Calculated properties

Within MACE-MPA-0+D3(BJ) (machine-learned potential), a neutral oxygen interstitial defect (Oᵢ) in ordered MgBr₀.₅I₁.₅ [No. 6] (relative to the pure elements, supercell of 24 atoms) is found to have an E_f of -1.00 eV. Within HSE06, CaPtZnAl₂ (100) [No. 107] (8.2 Å thick) is found to have a work function of 3.85 eV. TiTaWAl (110) [No. 216] (4.5 Å thick) was studied in r²SCAN+SOC, where its surface energy γ equals 2.46 J/m^2. Within r²SCAN+SOC, MgZn₂SSe₂ [No. 119] is found to have a directional harmonic mean hole mass ⟨1/m_h*⟩⁻¹ of 0.401 m_0.